Calculated properties

Calculations on CuGaSTe (R3m) (+2% uniaxial strain along [0001], other dimensions held) with r2SCAN+rVV10 yield a computed band gap Eg of 0.18 eV.
Calculations on ZrRu6Ge3Si3 (P-6m2, No. 187) (on the lattice of ZrCo6Ge3Si3) with r2SCAN yield a computed band gap Eg of 0.00 eV.